Zr3MnO (Pm-3m)
functional: BEEF-vdW
lowest zone-center optical phonon frequency (negative if imaginary): 131.1 1/cm

Pt2Au3 (R-3m)
functional: DFT-PBEsol
lowest zone-center optical phonon frequency (negative if imaginary): 32.99 1/cm